Calculated properties

According to SevenNet-0 (machine-learned potential), ZnSnPbSe$_{3}$ [#44] has a lowest zone-center optical phonon frequency (negative if imaginary) of -91.72 1/cm.
According to PBEsol, Hf$_{4}$CN$_{3}$ [#65] has an enthalpy of formation of -1.77 eV/atom.